Simulation summary

compound & space group & functional & remark & net magnetic moment μ [μB per atom] \\
\hline
NaBaSb & P-62m & r²SCAN+rVV10 & - & 0.00 \\
monoclinic FeCoSe3 & C2/c & r²SCAN+rVV10 & the magnetic order is undecided & 0.21 \\
monoclinic TeS2 & C2 & r²SCAN+rVV10 & - & 0.00 \\
orthorhombic CoLaC2 & Amm2 & DFT-r2SCAN & - & 0.00 \\
orthorhombic RuBiAgO4 & Pmna & r²SCAN+rVV10 & - & 0.00 \\
CaCl2-type PtO2 & - & DFT-r2SCAN & - & 0.00 \\
rhombohedral GaFe4ZnO8 & R3m & r²SCAN+U & - & 0.00 \\
monoclinic Ir2SnO7 & C2/c & r²SCAN+rVV10 & - & 0.00 \\
MnIr2O5 & Cc & r²SCAN+U & - & 0.41 \\
tetragonal ZrBaP2 & P4/nmm & DFT-r2SCAN & - & 0.00 \\
triclinic SrInO4N & P-1 & DFT-r2SCAN & - & 0.00 \\
tetragonal WRuO4N & P-421m & r²SCAN+rVV10 & - & 0.00 \\